Calculated properties

The reaction GeCl4 → GeCl3* + Cl* on bare Ge(100), with buckled dimers (p(2×2)) (1.28 nm² cell) was studied in r2SCAN+rVV10, where its length of the new Ge-Ge bond in the product equals 2.46 Å and its length of the new Cl-Ge bond in the product equals 2.19 Å.
The reaction Ge2H6(g) → GeH3* + GeH3* (dissociative adsorption) at two neighbouring rebonded atoms at a step's foot (bare Ge and bare Ge) on otherwise H-covered Si(001)-2×1 with rebonded SB steps (4.73 nm² cell) was studied in r2SCAN+rVV10, where its length of the new Ge-Ge bond in the product (shorter of two) equals 2.42 Å and its length of the new Ge-Ge bond in the product (longer of two) equals 2.43 Å.